Calculated properties

Cu in Fm-3m, under uniaxial compression along [100], all other stress components relaxed / DFT-r2SCAN / interatomic distance of the Cu-Cu neighbours stretched most by the load at 7.5% strain in compression: 2.620 Å / interatomic distance of the Cu-Cu neighbours stretched most by the load at 8% strain in compression: 2.627 Å / interatomic distance of the Cu-Cu neighbours stretched most by the load at 8.3% strain in compression: 2.632 Å / interatomic distance of the Cu-Cu neighbours stretched most by the load at 8.6% strain in compression: 2.637 Å / interatomic distance of the Cu-Cu neighbours stretched most by the load at 10% strain in compression: 2.658 Å / interatomic distance of the Cu-Cu neighbours stretched most by the load at 12% strain in compression: 2.690 Å